{"formula": "α-cristobalite SiO2(101) with 4.9 Q3 silanols (single Si-OH) per nm²", "case": "reaction O-Si(nPr)(OMe)2* + H2O → O-Si(OH)(OMe)2* + C3H8 (co-reactant's ligand exchange; following O-H* + Si(nPr)(OMe)3 → O-Si(nPr)(OMe)2* + MeOH; the grafted Si is bonded to one O of the surface), A = 1.63 nm² per surface cell", "xc": "r2SCAN+rVV10", "Si-O internuclear distance across the new bond in the optimized product structure [Å]": 1.62}